Calculated properties

WC gives KNp2Te6 (Immm) (+3% biaxial strain in the (001) plane) (remark: doubtful: the k-mesh, or the interpolation on it, may be too coarse) a net magnetic moment of 0.71 μB/atom.
OFR2 gives Mg3TeSe2 (Immm) (biaxially strained by -1% in the (010) plane) a hole mass (harmonic mean over directions) of 0.470 m_e, an energy relative to the unstrained cell of 1.955 meV/atom and a mean in-plane stress, positive in tension of -1.461 GPa.